Sc7O2N5 [C2/m]; DFT (PBEsol); modulus of elasticity in shear 159 GPa; elastic modulus (E) 380 GPa
Si6As8Se3 [No. 157]; r²SCAN+D4; ρ 3.98 g/cm^3; ΔE vs. competing phases 118 meV per atom
CuBe3AlO5 [No. 156]; r²SCAN+U; B0 208 GPa
SrCaCo2N2 [No. 123], temperature: 300; r2SCAN meta-GGA (remark: without scattering by spins); largest eigenvalue of κ_lat (r2SCAN, phonon BTE, T = 300 K) 64.16 W m⁻¹ K⁻¹; lattice contribution to the thermal conductivity at 300 K (directional average, single isotope per element, r2SCAN + BTE) 27.56 W m⁻¹ K⁻¹; κL along a at 300 K (BTE, r2SCAN) 8.09 W m⁻¹ K⁻¹; κ_lat,b (300 K, BTE, r2SCAN) 8.09 W m⁻¹ K⁻¹; r2SCAN BTE lattice thermal conductivity along c at 300 K 64.16 W m⁻¹ K⁻¹